DFT results

1. Hf0.5Zr0.5O2:Ge (Pca2₁, Ge on 6.25% of cation sites), cell and ions relaxed to zero stress, single Hf15Zr15Ge2O64 SQS cell, single-domain state, 1 along the long axis, 3 along P measured from the fluorite phase: DFT (PBEsol) (remark: not checked against measurements) elastic constant C44 79 GPa, elastic constant C55 66 GPa, elastic constant C66 107 GPa
2. polar orthorhombic (Pca21) ZrO2, (111) film at -3% biaxial strain, single domain, axis 1 the long one and 3 along the polarization as counted from fluorite: DFT (PBEsol) (remark: not checked against measurements) elastic constant C44 85 GPa, elastic constant C55 96 GPa, elastic constant C66 133 GPa
3. orthorhombic Pca2_1 HfO2 doped with Sn on 3.12% of the cation sites, with uncompensated vacancies on 1.56% of the O sites, cell and ions relaxed to zero stress, single Hf31SnO63 SQS cell, single-domain state, 1 along the long axis, 3 along P measured from the fluorite phase: DFT (r2SCAN) (remark: not checked against measurements) elastic constant C44 91 GPa, elastic constant C55 86 GPa, elastic constant C66 125 GPa
4. HfO2:Ce (Pca2₁, Ce on 18.8% of cation sites), cell and ions relaxed to zero stress, single Hf26Ce6O64 SQS cell, single-domain state, 1 along the long axis, 3 along P measured from the fluorite phase: DFT (LDA) (remark: not checked against measurements) elastic constant C44 85 GPa, elastic constant C55 81 GPa, elastic constant C66 115 GPa
5. lanthanum-doped Hf0.5Zr0.5O2 in the polar Pca2_1 phase, La on 6.25% of cation sites with compensating V_O on 1.56% of O sites, (001)-oriented film, ε = -2% (biaxial), one Hf15Zr15La2O63 special quasirandom structure, monodomain, x1 along the long cell axis, x3 along P referenced to fluorite: DFT (LDA) (remark: not checked against measurements) elastic constant C44 87 GPa, elastic constant C55 90 GPa, elastic constant C66 131 GPa
6. polar Pca2₁ phase of HfO2 with 6.25 cat.% Al and 6.25 cat.% Nb, (001)-oriented film, ε = 0% (biaxial), one Hf28Al2Nb2O64 special quasirandom structure, monodomain, x1 along the long cell axis, x3 along P referenced to fluorite: DFT (r2SCAN) (remark: not checked against measurements) elastic constant C44 90 GPa, elastic constant C55 72 GPa, elastic constant C66 119 GPa
7. polar Pca2₁ phase of ZrO2 with 6.25 cat.% Gd and 6.25 cat.% Nb, cell and ions relaxed to zero stress, single Zr28Gd2Nb2O64 SQS cell, single-domain state, 1 along the long axis, 3 along P measured from the fluorite phase: DFT (PBEsol) (remark: not checked against measurements) elastic constant C44 78 GPa, elastic constant C55 79 GPa, elastic constant C66 115 GPa
8. orthorhombic Pca2_1 Hf0.5Zr0.5O2 doped with Ge on 3.12% of the cation sites, with uncompensated vacancies on 3.12% of the O sites, cell and ions relaxed to zero stress, single Zr16Hf15GeO62 SQS cell, single-domain state, 1 along the long axis, 3 along P measured from the fluorite phase: DFT (LDA) (remark: not checked against measurements) elastic constant C44 85 GPa, elastic constant C55 89 GPa, elastic constant C66 121 GPa
9. aluminum-doped Hf0.5Zr0.5O2 in the polar Pca2_1 phase, Al on 6.25% of cation sites with compensating V_O on 1.56% of O sites, (001)-oriented film, ε = -1% (biaxial), one Hf15Zr15Al2O63 special quasirandom structure, monodomain, x1 along the long cell axis, x3 along P referenced to fluorite: DFT (PBEsol) (remark: not checked against measurements) elastic constant C44 68 GPa, elastic constant C55 66 GPa, elastic constant C66 109 GPa
10. scandium-doped HfO2 in the polar Pca2_1 phase, Sc on 18.8% of cation sites with compensating V_O on 4.69% of O sites, cell and ions relaxed to zero stress, single Hf26Sc6O61 SQS cell, single-domain state, 1 along the long axis, 3 along P measured from the fluorite phase: DFT (LDA) (remark: not checked against measurements; the polar phase is strongly distorted; a more distorted form of the stress-free polar phase is lower) elastic constant C44 65 GPa, elastic constant C55 56 GPa, elastic constant C66 79 GPa
11. polar orthorhombic (Pca21) Hf0.5Zr0.5O2 with Y on 12.5% of the cation sites and W on 6.25% of the cation sites, stress-free, one quasi-random Hf13Zr13Y4W2O64 cell, single domain, axis 1 the long one and 3 along the polarization as counted from fluorite: r2SCAN+rVV10 (remark: not checked against measurements) elastic constant C44 84 GPa, elastic constant C55 77 GPa, elastic constant C66 112 GPa
12. calcium-doped ZrO2 in the polar Pca2_1 phase, Ca on 3.12% of cation sites with compensating V_O on 1.56% of O sites, (001)-oriented film, ε = +2% (biaxial), one Zr31CaO63 special quasirandom structure, monodomain, x1 along the long cell axis, x3 along P referenced to fluorite: DFT (PBEsol) (remark: not checked against measurements) elastic constant C44 72 GPa, elastic constant C55 59 GPa, elastic constant C66 88 GPa
13. strontium-doped ZrO2 in the polar Pca2_1 phase, Sr on 3.12% of cation sites with compensating V_O on 1.56% of O sites, (111)-oriented film, ε = +3% (biaxial), one Zr31SrO63 special quasirandom structure, monodomain, x1 along the long cell axis, x3 along P referenced to fluorite: r2SCAN+rVV10 (remark: not checked against measurements) elastic constant C44 59 GPa, elastic constant C55 26 GPa, elastic constant C66 62 GPa
14. indium-doped ZrO2 in the polar Pca2_1 phase, In on 12.5% of cation sites with compensating V_O on 3.12% of O sites, cell and ions relaxed to zero stress, single Zr28In4O62 SQS cell, single-domain state, 1 along the long axis, 3 along P measured from the fluorite phase: r2SCAN+rVV10 (remark: not checked against measurements) elastic constant C44 74 GPa, elastic constant C55 62 GPa, elastic constant C66 99 GPa
15. barium-doped ZrO2 in the polar Pca2_1 phase, Ba on 3.12% of cation sites with compensating V_O on 1.56% of O sites, (111)-oriented film, ε = -2% (biaxial), one Zr31BaO63 special quasirandom structure, monodomain, x1 along the long cell axis, x3 along P referenced to fluorite: DFT (LDA) (remark: not checked against measurements) elastic constant C44 87 GPa, elastic constant C55 95 GPa, elastic constant C66 124 GPa
16. magnesium-doped HfO2 in the polar Pca2_1 phase, Mg on 3.12% of cation sites with compensating V_O on 1.56% of O sites, (001)-oriented film, ε = +1% (biaxial), one Hf31MgO63 special quasirandom structure, monodomain, x1 along the long cell axis, x3 along P referenced to fluorite: r2SCAN+rVV10 (remark: not checked against measurements) elastic constant C44 89 GPa, elastic constant C55 82 GPa, elastic constant C66 120 GPa
17. polar orthorhombic (Pca21) ZrO2 with Al on 6.25% of the cation sites, Ge on 3.12% of the cation sites and compensating vacancies on 1.56% of the O sites, stress-free, one quasi-random Zr29Al2GeO63 cell, single domain, axis 1 the long one and 3 along the polarization as counted from fluorite: DFT (PBEsol) (remark: not checked against measurements; the polar phase is strongly distorted) elastic constant C44 63 GPa, elastic constant C55 29 GPa, elastic constant C66 78 GPa
18. polar Pca2₁ phase of HfO2 with 3.12 cat.% La and F on 1.56% of anion sites, cell and ions relaxed to zero stress, single Hf31LaO63F SQS cell, single-domain state, 1 along the long axis, 3 along P measured from the fluorite phase: r2SCAN+rVV10 (remark: not checked against measurements) elastic constant C44 95 GPa, elastic constant C55 96 GPa, elastic constant C66 135 GPa
19. erbium-doped Hf0.5Zr0.5O2 in the polar Pca2_1 phase, Er on 6.25% of cation sites with compensating V_O on 1.56% of O sites, (111)-oriented film, ε = +2% (biaxial), one Hf15Zr15Er2O63 special quasirandom structure, monodomain, x1 along the long cell axis, x3 along P referenced to fluorite: DFT (PBEsol) (remark: not checked against measurements) elastic constant C44 73 GPa, elastic constant C55 54 GPa, elastic constant C66 94 GPa
20. HfO2:Ti (Pca2₁, Ti on 6.25% of cation sites), (111)-oriented film, ε = +2% (biaxial), one Hf30Ti2O64 special quasirandom structure, monodomain, x1 along the long cell axis, x3 along P referenced to fluorite: r2SCAN+rVV10 (remark: not checked against measurements) elastic constant C44 88 GPa, elastic constant C55 61 GPa, elastic constant C66 115 GPa
21. polar Pca2₁ phase of HfO2 with 6.25 cat.% La and 6.25 cat.% Ta, (001)-oriented film, ε = +2% (biaxial), one Hf28La2Ta2O64 special quasirandom structure, monodomain, x1 along the long cell axis, x3 along P referenced to fluorite: r2SCAN+rVV10 (remark: not checked against measurements) elastic constant C44 86 GPa, elastic constant C55 65 GPa, elastic constant C66 102 GPa
22. La,Ga-codoped polar orthorhombic (Pca2_1) Hf0.5Zr0.5O2 with La on 3.12% and Ga on 3.12% of the cation sites and compensating vacancies on 1.56% of the O sites, cell and ions relaxed to zero stress, single Hf15Zr15LaGaO63 SQS cell, single-domain state, 1 along the long axis, 3 along P measured from the fluorite phase: hybrid DFT (HSE06) (remark: not checked against measurements) elastic constant C44 91 GPa, elastic constant C55 81 GPa, elastic constant C66 113 GPa
23. yttrium-doped Hf0.5Zr0.5O2 in the polar Pca2_1 phase, Y on 6.25% of cation sites with compensating V_O on 1.56% of O sites, (111)-oriented film, ε = -3% (biaxial), one Hf15Zr15Y2O63 special quasirandom structure, monodomain, x1 along the long cell axis, x3 along P referenced to fluorite: DFT (PBEsol) (remark: not checked against measurements) elastic constant C44 78 GPa, elastic constant C55 77 GPa, elastic constant C66 117 GPa
24. thulium-doped Hf0.5Zr0.5O2 in the polar Pca2_1 phase, Tm on 18.8% of cation sites with compensating V_O on 4.69% of O sites, cell and ions relaxed to zero stress, single Hf13Zr13Tm6O61 SQS cell, single-domain state, 1 along the long axis, 3 along P measured from the fluorite phase: DFT (r2SCAN) (remark: not checked against measurements; the polar phase is strongly distorted) elastic constant C44 70 GPa, elastic constant C55 60 GPa, elastic constant C66 85 GPa
25. polar Pca2₁ phase of HfO2 with 6.25 cat.% Al and 6.25 cat.% Ta, cell and ions relaxed to zero stress, single Hf28Al2Ta2O64 SQS cell, single-domain state, 1 along the long axis, 3 along P measured from the fluorite phase: r2SCAN+rVV10 (remark: not checked against measurements) elastic constant C44 93 GPa, elastic constant C55 85 GPa, elastic constant C66 126 GPa
26. nitrogen-doped polar orthorhombic Hf0.5Zr0.5O2 (space group Pca2_1), N on 6.25% of anion sites, compensating V_O on 3.12% of O sites, cell and ions relaxed to zero stress, single Hf16Zr16O58N4 SQS cell, single-domain state, 1 along the long axis, 3 along P measured from the fluorite phase: hybrid DFT (HSE06) (remark: not checked against measurements) elastic constant C44 78 GPa, elastic constant C55 73 GPa, elastic constant C66 102 GPa
27. magnesium-doped HfO2 in the polar Pca2_1 phase, Mg on 6.25% of cation sites with compensating V_O on 3.12% of O sites, (111)-oriented film, ε = +2% (biaxial), one Hf30Mg2O62 special quasirandom structure, monodomain, x1 along the long cell axis, x3 along P referenced to fluorite: r2SCAN+rVV10 (remark: not checked against measurements) elastic constant C44 72 GPa, elastic constant C55 64 GPa, elastic constant C66 94 GPa
28. gadolinium-doped HfO2 in the polar Pca2_1 phase, Gd on 12.5% of cation sites with compensating V_O on 3.12% of O sites, (111)-oriented film, ε = +2% (biaxial), one Hf28Gd4O62 special quasirandom structure, monodomain, x1 along the long cell axis, x3 along P referenced to fluorite: DFT (PBEsol) (remark: not checked against measurements) elastic constant C44 55 GPa, elastic constant C55 44 GPa, elastic constant C66 72 GPa
29. iron-doped ZrO2 in the polar Pca2_1 phase, Fe on 6.25% of cation sites with compensating V_O on 1.56% of O sites, cell and ions relaxed to zero stress, single Zr30Fe2O63 SQS cell, single-domain state, 1 along the long axis, 3 along P measured from the fluorite phase: DFT (LDA) (remark: not checked against measurements) elastic constant C44 73 GPa, elastic constant C55 75 GPa, elastic constant C66 110 GPa
30. strontium-doped ZrO2 in the polar Pca2_1 phase, Sr on 6.25% of cation sites with compensating V_O on 3.12% of O sites, (001)-oriented film, ε = 0% (biaxial), one Zr30Sr2O62 special quasirandom structure, monodomain, x1 along the long cell axis, x3 along P referenced to fluorite: DFT (r2SCAN) (remark: not checked against measurements) elastic constant C44 80 GPa, elastic constant C55 67 GPa, elastic constant C66 93 GPa
31. polar Pca2₁ phase of ZrO2 with 6.25 cat.% Al and 6.25 cat.% Ta, cell and ions relaxed to zero stress, single Zr28Al2Ta2O64 SQS cell, single-domain state, 1 along the long axis, 3 along P measured from the fluorite phase: DFT (r2SCAN) (remark: not checked against measurements) elastic constant C44 80 GPa, elastic constant C55 62 GPa, elastic constant C66 103 GPa
32. gadolinium-doped HfO2 in the polar Pca2_1 phase, Gd on 6.25% of cation sites with compensating V_O on 1.56% of O sites, (111)-oriented film, ε = +3% (biaxial), one Hf30Gd2O63 special quasirandom structure, monodomain, x1 along the long cell axis, x3 along P referenced to fluorite: DFT (LDA) (remark: not checked against measurements) elastic constant C44 77 GPa, elastic constant C55 46 GPa, elastic constant C66 86 GPa